Calculated properties

When the (101) surface plane of plutonium ditelluride (PuTe2) [P4/nmm, No. 129] (7.8 Å thin film) is calculated with BEEF-vdW, the vacuum work function is 5.1 eV. We ran HSE06 hybrid DFT on ZnCdO2 [Pna21, No. 33] and found that its cell length a is 5.917 Å, its lattice parameter b is 6.892 Å, its cell length c is 5.469 Å, its ρ_calc is 6.248 g/cm^3, its average distance from each atom to its closest neighbor is 2.029 Å and its min. internuclear distance is 1.971 Å. When the (10-11) surface plane of Ru7Ta6 [R-3m, No. 166] (4.4 Å thin film) is calculated with HSE06 hybrid DFT, the vacuum work function is 4.1 eV. When the (001) surface plane of VTi3C3 [Cmcm, No. 63] (4.3 Å thin film) is calculated with r2SCAN meta-GGA, the vacuum work function is 4.0 eV. We ran DFT (PBEsol) on the (11-20) surface of Ti4C2SSe [P-6m2] (4.8 Å film) (remark: doubtful) and found that its average DOS within approximately ±0.2 eV of the Fermi level is 0.474 states/eV per atom. When PtCs2Cl2Br2 [Pmm2, No. 25] is calculated with HSE06 hybrid DFT, the ΔE_f is -1.5 eV atom⁻¹. When Bi substituting for Se (site 1 of 3) in Cu3SbSe4 [Pmn21] (1 in 16) is calculated with r2SCAN meta-GGA, the cell length a is 7.913 Å, the lattice parameter b is 6.888 Å, the cell length c is 6.739 Å, the average bond length at the dopant site (4 nearest neighbors) is 2.737 Å and the relative change in volume per atom is 1.450 %. When VHfO4 [Pmmm, No. 47] is calculated with HSE06 hybrid DFT (remark: doubtful: it includes the strain energy of another functional's geometry), the ΔE_f is -3.0 eV atom⁻¹.